Task: estimate the HSE06 result for Lu on Hf's site next to W on Hf's site in monoclinic HfO2 (P21/c) (charge 0, spin 1/2, about C1 symmetry, nucleus: W with 7 O at 1.92 to 2.22 Å, part of the defect and with the most spin) (remark: transition-metal guests' couplings missed their lab check; much of the isotropic part may be the PAW potential's error; the PAW potential made test molecules' isotropic parts too large; the orbital term is left out, and may be large; the isotropic part lacks core polarization; in a test radical the isotropic part was over 25% off the all-electron value).
Answer: principal ¹⁸³W hyperfine coupling constant (smallest in magnitude) -101 MHz, ¹⁸³W hyperfine tensor principal value of intermediate magnitude -198 MHz and ¹⁸³W principal hyperfine coupling constant of largest magnitude -226 MHz